Computed values

compound, system, functional, remark, result
NO(ads) on Cu(111), simulation cell of 0.9 nm² in the surface plane, r²SCAN+rVV10//rev-vdW-DF2, -, "adsorption energy per adsorbate averaged over the adlayer, 14.4 per square nanometre, negative if bound -1.16 eV; adsorption energy per adsorbate averaged over the adlayer, 17.7 per square nanometre, negative if bound -0.94 eV"
adlayer of iPr-dad on Ni-terminated δ-Ni2Si(100) (axes b < a < c), "1.57 nm² cell, iPr-dad: 1,4-diisopropyl-1,4-diazabutadiene", r²SCAN+rVV10//rev-vdW-DF2, not checked against measurements, "adsorption energy per adsorbate averaged over the adlayer, 0.6 per square nanometre, negative if bound -3.12 eV; adsorption energy per adsorbate averaged over the adlayer, 1.3 per square nanometre, negative if bound -3.07 eV; adsorption energy per adsorbate averaged over the adlayer, 2.5 per square nanometre, negative if bound -1.73 eV"